Calculated properties

Compound & Space group & experiment & Functional & Remark & E$_{form}$ [eV per atom] \\
\hline
Sn2PtSSe5 & Cm & - & DFT (PBE) & doubtful: it includes the strain energy of another functional's geometry & -0.4 \\
Pb$_{9}$Cd$_{3}$SeS$_{5}$Te$_{6}$ & Cm & - & r2SCAN meta-GGA & - & -0.6 \\
orthorhombic GeSc2SeTeS2 & Imm2, no. 44 & - & DFT (PBEsol) & - & -1.2 \\
ScTaGe$_{4}$ & F222 & - & DFT (PBE) & - & -0.3 \\
Ge$_{2}$Sb$_{2}$Te$_{5}$ & Cm & Ge2Sb2Te5 (layered tetradymite-like, P-3m1): formation enthalpy = -96.16 kJ/mol (298 K, silver-saturated, extrapolated from 455-505 K, EMF of galvanic cells) & DFT (PBE) & - & -0.1 \\
ScTaPb$_{3}$Ge & C2 & - & DFT (PBE) & - & 0.1 \\
ordered LiTa$_{0.5}$Nb$_{0.5}$O$_{3}$ & I4mm & - & SevenNet-0 (machine-learned potential) & - & -2.6 \\
Ag$_{5}$CuSn$_{2}$ & Pm & - & DFT (PBEsol) & - & 0.0 \\
Cu$_{5}$Zn & P$\bar{3}$m1 & - & DFT (PBE) & doubtful: it includes the strain energy of another functional's geometry & 0.0 \\
GeS$_{2}$ & P3$_{2}$21 & GeS2 (phase not stated): formation enthalpy = -125.4 kJ/mol, or -0.4332 eV/atom (298 K) & DFT (PBEsol) & - & -0.3 \\
Ba$_{4}$ZrO$_{6}$ & R$\bar{3}$c & - & DFT (PBEsol) & - & -2.9 \\
BaPbSn$_{2}$O$_{6}$ & Fm$\bar{3}$m & - & DFT (PBE) & - & -1.8 \\
tetragonal perovskite SrHfO$_{3}$ & - & SrHfO3 (monoclinic): formation enthalpy = -1783.6 kJ/mol (298 K) & MACE-MPA-0 (machine-learned potential) & - & -3.6 \\
ordered Ta$_{0.25}$Nb$_{0.75}$Co$_{2}$ & R3m & - & SevenNet-0 (machine-learned potential) & - & -0.2 \\
Ta$_{2}$TiC$_{3}$ & I4/mmm & - & PET-MAD-S 1.6 (machine-learned potential) & - & -0.9 \\
ordered Cs$_{2}$Te$_{0.5}$Se$_{2.5}$ & Cm & - & revTPSS & doubtful: it includes the strain energy of another functional's geometry & -0.9 \\